First-principles data

Ag2Cu3NiSn2 (space group Pm) was studied in LDA, where its length of lattice vector a equals 4.720 Å, its lattice parameter b equals 4.328 Å, its lattice constant c equals 5.685 Å, its theoretical density equals 10.05 g/cm3, its mean nearest-neighbor separation equals 2.616 Å and its conventional unit-cell parameter β equals 90.22 degrees.